{"formula": "orthorhombic SmNiIr", "sg": "Imma, No. 74", "xc": "r2SCAN", "ρ [g/cm³]": 13.18, "decomposition energy (negative if stable) [meV per atom]": -23, "N(EF) [per eV per atom]": 0.75}
{"formula": "Gd7Ni8AlO16", "sg": "P-1", "xc": "HSE06", "ρ [g/cm³]": 6.32, "decomposition energy (negative if stable) [meV per atom]": 176}
{"formula": "trigonal LaScPt2Ge2", "sg": "P-3m1, No. 164", "xc": "r2SCAN", "ρ [g/cm³]": 10.00, "decomposition energy (negative if stable) [meV per atom]": -19, "E_coh [eV per atom]": 5.71, "N(EF) [per eV per atom]": 0.32}
{"formula": "FeCd15Sn16As24P8", "sg": "P1", "xc": "r2SCAN+rVV10", "ρ [g/cm³]": 5.46, "decomposition energy (negative if stable) [meV per atom]": 27, "E_coh [eV per atom]": 3.01, "N(EF) [per eV per atom]": 0.00}